{"compound": "6H-SiC", "space_group": "P63mc", "system": "started as P63mc", "method": "EDIP (force field)", "energy relative to the P3m1 phase [meV per atom]": 0.00}